Computed values

When rutile TiO<sub>2</sub> with 2 Ti replaced by Ga and 1 oxygen vacancy in a supercell of 8 formula units (lowest-energy configuration found, (110) film coherently strained to RuO<sub>2</sub>, space group P1) is calculated with DFT (PBEsol) (remark: not checked against measurements; for one orientation of the dopants; the film keeps a shear from its dopants' order), the in-plane strain ε<sub>a</sub> imposed through the basal lattice constant (tensile > 0) is -2.78 % and the c-parameter misfit strain imposed on the film plane (+ tensile, − compressive) is 4.24 %.